the reaction AlF* + H* → Al* + HF* on Ir(111)
functional: r2SCAN+rVV10//rev-vdW-DF2
remark: the same calculation in rev-vdW-DF2 missed its lab check; a lower minimum lies just before the saddle; no saddle was found on the path; the top lies below the separated reactants or products
maximum energy along the proposed reaction path, relative to the separately adsorbed reactants: 2.60 eV

AlH3Cl* + RuCl3* → RuHCl3* + AlH2Cl* on RuAl(100) (Al termination)
functional: optB88-vdW//rev-vdW-DF2
remark: the same calculation in rev-vdW-DF2 missed its lab check; a bond is so stretched that an adsorbate may be little more than its pieces; the barrier may be far too high, as the path may not begin at the reactant's lowest pose; no saddle was found on the path
maximum energy along the proposed reaction path, relative to the separately adsorbed reactants: 0.77 eV

surface reaction Ti(NH)I* + H* ⟶ Ti(NH)* + HI* on the N/Ti-terminated TiN(100) slab
functional: optB88-vdW//rev-vdW-DF2
remark: the same calculation in rev-vdW-DF2 missed its lab check; no saddle, and the path may rise further; the top lies below the separated reactants or products
maximum energy along the proposed reaction path, relative to the separately adsorbed reactants: 2.42 eV

Me-amd* + CH3OH* → HMe-amd* + CH3O* on the Ru(10-15) surface, HMe-amd: N,N'-dimethylacetamidine, Me-amd: N,N'-dimethylacetamidinate
functional: RPBE//rev-vdW-DF2
remark: no saddle, as the path falls straight to the products
maximum energy along the proposed reaction path, relative to the separately adsorbed reactants: 0.54 eV

surface reaction MoI* + H* = Mo* + HI* on the (321) facet of Mo
functional: r2SCAN+rVV10//rev-vdW-DF2
remark: the same calculation in rev-vdW-DF2 missed its lab check; no saddle, and the path may rise further; the top lies below the separated reactants or products
maximum energy along the proposed reaction path, relative to the separately adsorbed reactants: 2.22 eV

the reaction Co(EtCp)2* + O* → Co(cyclo[C(CHCH3)CHCHCHCH])(EtCp)* + OH* on Co(0001)
functional: optB88-vdW//rev-vdW-DF2
remark: the same calculation in rev-vdW-DF2 missed its lab check; no saddle, and the path may rise further
maximum energy along the proposed reaction path, relative to the separately adsorbed reactants: 1.01 eV

Al(C2H5)2* + RhCl3* → Al(C2H5)2Cl* + RhCl2* step on the (110) surface of RhAl with mixed Al/Rh termination
functional: optB88-vdW//rev-vdW-DF2
remark: the same calculation in rev-vdW-DF2 missed its lab check; no saddle, as the path falls straight to the products; the top lies below the separated reactants or products
maximum energy along the proposed reaction path, relative to the separately adsorbed reactants: -0.29 eV

Langmuir–Hinshelwood step RhCl(CO)2* + H* → Rh(CO)2* + HCl* on the (111) surface of Rh precovered with 11.9 H per nm², in-plane cell area 1.01 nm²
functional: RPBE//rev-vdW-DF2
remark: no saddle was found on the path
maximum energy along the proposed reaction path, relative to the separately adsorbed reactants: 0.82 eV